DFT results

K₂NaLi₃Ni₂O₄ (space group C222, orthorhombic) by DFT-PBEsol => magnetic moment 0.17 μB/atom
GeTiSe₃ (space group R3̄, rhombohedral), free-standing 2D crystal, layer number N = 1 by DFT-r2SCAN => magnetic moment 0.14 μB/atom
magnesium copper oxide (Mg₄CuO₅) (space group I4/mmm, tetragonal), (110) face, 8.4 Å thick by DFT (LDA) => magnetic moment 0.05 μB/atom
Co2Ag2Cu (space group C2/m) by DFT-HSE06 => magnetic moment 0.80 μB/atom
KMnSbI₆ (space group P312, trigonal) by r2SCAN+rVV10 => magnetic moment 0.56 μB/atom
double perovskite Sr₂CuWO₆ by DFT-r2SCAN => magnetic moment 0.10 μB/atom
intermetallic Fe₂PtPdNi₂ (space group P4/mmm, tetragonal), (101) face, 7.7 Å thick by HSE12s (remark: doubtful: the run may have ended in a false, metastable or unconverged electronic or spin state) => magnetic moment 1.59 μB/atom
Ag7Mn (space group P-1) by DFT-r2SCAN => magnetic moment 0.54 μB/atom
barium gold vanadium selenide (BaAu₂VSe₄) (space group I222, orthorhombic) by DFT-PBEsol => magnetic moment 0.13 μB/atom
intermetallic Co₄Ga (space group I4/m, tetragonal) by DFT (LDA) => magnetic moment 0.94 μB/atom
Rh4CoNi5 (space group C2/m), (100) surface, 12.8 Å film by DFT-r2SCAN => magnetic moment 1.07 μB/atom
uranium rhodium germanide (URh₂Ge₂) (space group P4/nmm, tetragonal), (100) face, 4.1 Å thick by HSE03 (remark: not the ground state) => magnetic moment 0.44 μB/atom
intermetallic Fe₄ZnGa (space group C2/m, monoclinic), (010) face, 6.0 Å thick by optB88-vdW => magnetic moment 1.63 μB/atom
VH₄O₂Cl₂ (space group C2/m, monoclinic) by LDA+U (remark: not the ground state) => magnetic moment 0.33 μB/atom
Ni2PtF8 (space group C2/m), (100) surface, 9.2 Å film by HISS (remark: not the ground state) => magnetic moment 0.36 μB/atom
intermetallic NbMnFeAl (space group F4̄3m, cubic), (110) face, 10.4 Å thick by DFT-PBEsol => magnetic moment 0.47 μB/atom
MnGeSe₄ (space group P2/m, monoclinic), free-standing 2D crystal, layer number N = 1 by DFT (LDA) => magnetic moment 0.45 μB/atom
lanthanum chromium phosphide (LaCr₂P₂) (space group I4/mmm, tetragonal), (101) face, 7.1 Å thick by rev-vdW-DF2 => magnetic moment 0.49 μB/atom
intermetallic HfZrRuCo (space group F4̄3m, cubic), (110) face, 4.5 Å thick by EV93 => magnetic moment 0.01 μB/atom
Co₂VSiGe (space group Cmcm, orthorhombic) by r2SCAN+rVV10 => magnetic moment 0.57 μB/atom
intermetallic MnCoPt₂Ni₂ (space group P2/m, monoclinic), (001) face, 12.7 Å thick by DFT-HSE06 => magnetic moment 1.47 μB/atom
magnesium vanadium germanide (MgVGe) (space group P4/nmm, tetragonal), (100) face, 5.7 Å thick by AM05 => magnetic moment 0.18 μB/atom
intermetallic MoCo₂Ni (space group I4̄m2, tetragonal) by HSE12s => magnetic moment 0.91 μB/atom
Mn3Si (space group Fm-3m) by DFT-r2SCAN (remark: doubtful: the cells may be in different spin or electronic states, so their differences needn't come from the stated change) => magnetic moment 0.75 μB/atom
palladium nickel nitride (Pd₂Ni₆N), slab cut parallel to the (111) plane, film thickness ~8 Å, plane indexed on the ordered lattice, Co replacing the outermost Ni atoms by DFT-PBEsol => magnetic moment 0.72 μB/atom
intermetallic Ni₃Pd₃AgBi (space group Amm2, orthorhombic) by DFT-PBEsol => magnetic moment 0.11 μB/atom
CsTiTe2 (space group C2/c), (001) surface, 11.8 Å film by DFT-HSE06 => magnetic moment 0.25 μB/atom
intermetallic CrIr₃ (space group P6₃/mmc, hexagonal) by vdW-DF-C09 => magnetic moment 0.15 μB/atom
intermetallic Hf₂ZrCo₃ (space group P4/mmm, tetragonal), (110) face, 8.8 Å thick by DFT-HSE06 (remark: doubtful) => magnetic moment 0.32 μB/atom
Cr2AgS4 (space group C2/m) by DFT-r2SCAN => magnetic moment 0.72 μB/atom
intermetallic Fe₄Al₃, slab cut parallel to the (001) plane, thickness ≈ 10 Å, indexed as {100} in the underlying cubic cell, In substituted for the outermost Al by AM05 => magnetic moment 1.21 μB/atom
cesium yttrium manganese bromide (CsYMnBr₆) (space group P312, trigonal), (112̄0) face, 3.5 Å thick by DFT-r2SCAN => magnetic moment 0.56 μB/atom